Simulation summary

amorphous Ga-Zn oxide (Ga:Zn = 2:1), O atom (bonded to 2 Ga and 1 Zn; 3.33 Å from the defect) at interstitial H (charge -1; as a hydroxyl; nearest metals Ga at 2.4 Å, Zn at 2.5 Å, Zn at 2.6 Å, Zn at 2.6 Å and Ga at 2.7 Å)
functional: HSE06 on r2SCAN geometries
remark: such values missed their lab check; a learned potential made the glass; metals trap two of the electrons; includes a lasting rearrangement of the glass
¹⁷O QCC (C_Q): 5.52 MHz

amorphous In-Ga oxide (In:Ga = 1:5), O atom (bonded to 1 In and 2 Ga; 3.71 Å from the defect) at interstitial H (charge +1; as a hydroxyl; nearest metals Ga at 2.4 Å, Ga at 2.5 Å, Ga at 2.6 Å, In at 2.8 Å and Ga at 2.8 Å)
functional: LAK on r2SCAN geometries
remark: such values missed their lab check; a learned potential made the glass
¹⁷O QCC (C_Q): 4.15 MHz